When a C atom (in C4H12NSi; bonded to 3 H and Si, and to Ta of the surface) of reacted SiMe2(NMe2)2 (split into C4H12NSi (on Ta) and C2H6N (on Ta)) on bare θ-TaN(0001), ending in Ta (coverage 1.12 × 10¹⁴ cm⁻²) is calculated with RPBE ΔSCF on r²SCAN+rVV10 geometries (remark: not checked against measurements; the surface is metastable, as it has a lower form; other products may be lower), the E_B(C 1s) + Φ(adsorbate-free surface) − E_B(C 1s, C bonded to 3 H and Si in SiMe2(NMe2)2 gas) is -0.79 eV.
We ran r²SCAN+rVV10 on BaTiO3 in the perovskite structure with 1 La and 1 N substituting for Ba and O, respectively, per 8 f.u. (minimum-energy configuration among those sampled, fully optimized, Cm symmetry, a ≤ b ≤ c in pseudocubic notation) (remark: not checked against measurements; the cell is polar, so this may be a frozen ferroelectric's response; includes local shifts around the defects) and found that its ionic contribution to the polarization based on formal charges is 22.2 μC/cm².